Calculations on the VSnO$_{4}$(100) surface (I4$_{1}$md) (9.8 Å film) with GGA-PBEsol yield an average DOS within approximately ±0.2 eV of the Fermi level of 0.300 states/eV per atom, a near-E$_{F}$ spin polarization of 59.57 % and a maximum spin magnetic moment on a single atom of 1.075 Bohr magnetons.

Calculations on the B19 WIr(110) surface (Pmma) (3.5 Å film) with HSE yield an average DOS within approximately ±0.2 eV of the Fermi level of 0.511 states/eV per atom.

With LDA, we obtain for the (110) surface of SrLaCoH6 (F-43m) (7.7 Å film) an average DOS within approximately ±0.2 eV of the Fermi level of 0.479 states/eV per atom, a near-E$_{F}$ spin polarization of 25.40 % and a maximum spin magnetic moment on a single atom of 0.205 Bohr magnetons.

With GGA-PBEsol, we obtain for the Rh$_{3}$Pt(100) surface (I4/mmm) (9.5 Å film) an average DOS within approximately ±0.2 eV of the Fermi level of 1.746 states/eV per atom.

Calculations on the (10-10) surface of WRu5 (P-62m) (16.3 Å film) with r²SCAN yield an average DOS within approximately ±0.2 eV of the Fermi level of 1.004 states/eV per atom.

Calculations on a nanosheet of HfTaNb$_{2}$S$_{8}$ (C2/m) (1 layer) with r²SCAN yield an average DOS within approximately ±0.2 eV of the Fermi level of 0.358 states/eV per atom.

With HSE, we obtain for a (100) film of GaSb (about 14 Å thick, with P for the outermost Sb) an average DOS within approximately ±0.2 eV of the Fermi level of 0.356 states/eV per atom.

With HSE, we obtain for the SrPd$_{2}$InSn(100) surface (P4/nmm) (7.0 Å film) an average DOS within approximately ±0.2 eV of the Fermi level of 0.445 states/eV per atom.

Calculations on the MgPdAuZn(110) surface (F$\bar{4}$3m) (11.1 Å film) with r2SCAN+SOC (remark: doubtful) yield an average DOS within approximately ±0.2 eV of the Fermi level of 0.345 states/eV per atom.

With vdW-DF3-opt2, we obtain for the YScIr(001) surface (Pnma) (8.6 Å film) an average DOS within approximately ±0.2 eV of the Fermi level of 0.938 states/eV per atom.

With v2-sregTM, we obtain for the (110) surface of TiVC (I-42d) (4.8 Å film) (remark: doubtful: the cells may be in different spin or electronic states, so their differences needn't come from the stated change) an average DOS within approximately ±0.2 eV of the Fermi level of 1.026 states/eV per atom.

With HISS, we obtain for Mg3RhCu2In3 (P-62m) (remark: doubtful) an average DOS within approximately ±0.2 eV of the Fermi level of 0.313 states/eV per atom.

With HSE, we obtain for the Au$_{3}$GeSb(010) surface (P$\bar{1}$) (12.4 Å film) an average DOS within approximately ±0.2 eV of the Fermi level of 0.319 states/eV per atom.

With HSE, we obtain for Ba2AgAuAs2 (P-6m2) an average DOS within approximately ±0.2 eV of the Fermi level of 0.015 states/eV per atom.

With HSE, we obtain for the HfZrCuSi$_{4}$(001) surface (Cmcm) (3.7 Å film) an average DOS within approximately ±0.2 eV of the Fermi level of 0.318 states/eV per atom.

Calculations on the (110) surface of Sc2FePt (P4/mmm) (4.5 Å film) with mBEEF yield an average DOS within approximately ±0.2 eV of the Fermi level of 0.785 states/eV per atom.

With BEEF-vdW, we obtain for the (010) surface of Y2PdGa2 (C2/m) (8.6 Å film) an average DOS within approximately ±0.2 eV of the Fermi level of 0.852 states/eV per atom.

Calculations on the Pt$_{4}$Pd$_{3}$Sb(100) surface (I4/mmm) (7.9 Å film) with GGA-PBEsol yield an average DOS within approximately ±0.2 eV of the Fermi level of 1.133 states/eV per atom.

Calculations on a (110) film of MgIr8 (about 12 Å thick ({100} on the underlying cubic axes), with Pt for the outermost Ir) with HSE yield an average DOS within approximately ±0.2 eV of the Fermi level of 0.822 states/eV per atom.

Calculations on the (101) surface of Y2Sb (P4/nmm) (11.7 Å film) with GGA-PBEsol yield an average DOS within approximately ±0.2 eV of the Fermi level of 1.338 states/eV per atom.

Calculations on the Ir$_{2}$NiO$_{6}$(001) surface (P4$_{2}$/mnm) (13.9 Å film) with GGA-PBEsol yield an average DOS within approximately ±0.2 eV of the Fermi level of 0.602 states/eV per atom, a near-E$_{F}$ spin polarization of -5.79 % and a maximum spin magnetic moment on a single atom of 1.207 Bohr magnetons.

With HSE, we obtain for a slab cut parallel to the (100) plane of TiPt$_{8}$ (about 8 Å thick) an average DOS within approximately ±0.2 eV of the Fermi level of 0.756 states/eV per atom.

Calculations on MnCo$_{2}$Se$_{6}$ (C2/m) with rVV10 yield an average DOS within approximately ±0.2 eV of the Fermi level of 0.532 states/eV per atom, a near-E$_{F}$ spin polarization of 0.39 %, a G$_{VRH}$ of 20.46 GPa, a polycrystalline Young's modulus (Hill) of 54.23 GPa, a maximum spin magnetic moment on a single atom of 2.821 Bohr magnetons and a polycrystalline Poisson's ratio ν (Hill average) of 0.325.

With vdW-DF3-opt1, we obtain for the (111) surface of Ni2Si (Fm-3m) (15.2 Å film) an average DOS within approximately ±0.2 eV of the Fermi level of 0.605 states/eV per atom.